Simulation summary

Formula; Symmetry; Functional; Remark; ΔHf [eV/atom]
trigonal ordered W0.5Mo0.5Se1.5Te0.5; P3m1, #156; rVV10; -; -0.40
Li3Cu; Fm-3m; HSE06; doubtful: it includes the strain energy of another functional's geometry; 0.02
monoclinic HgPb2Cl4 (mercury lead chloride); C2/m, #12; LDA; doubtful: it includes the strain energy of another functional's geometry; -0.98
tetragonal Ru2Si3 (ruthenium silicide); I4/mmm, #139; r2SCAN; -; -0.36
monoclinic HfTiCN; P2/m, #10; PBEsol; -; -1.44
ScPtAs; F-43m; PBEsol; -; -1.13
tetragonal Cs5AuO2Te; P4/mmm, #123; LAK; doubtful: it includes the strain energy of another functional's geometry; -1.23
orthorhombic Ta2NbVS8 (tantalum niobium vanadium sulfide); Pmm2, #25; LDA; doubtful: it includes the strain energy of another functional's geometry; -1.14
triclinic ordered AgCd0.5Zn1.5Al0.5Ga0.5S4; P1, #1; MACE-MPA-0 (machine-learned potential); -; -0.71
tetragonal intermetallic Mo5Nb3; P4/mmm, #123; r2SCAN; -; -0.13
hexagonal intermetallic BaAuIn; P-6m2, #187; PET-MAD-S 1.6 (machine-learned potential); -; -0.70
orthorhombic ordered Al0.5Ga0.5P0.5Sb0.5; Pmc2_1, #26; PBEsol; -; -0.25